rev-vdW-DF2 run on the reaction CO* → C* + O* on Ir(111) precovered with 3.9 CO per nm², 1.03 nm² cell finished: C-O distance in the transition state (breaking bond) = 1.83 Å, magnitude of the transition state's imaginary frequency (rigid slab) = 469 cm-1, net Bader charge on the adsorbate in the transition state = -0.91 e, zero-point correction to the forward barrier = -0.08 eV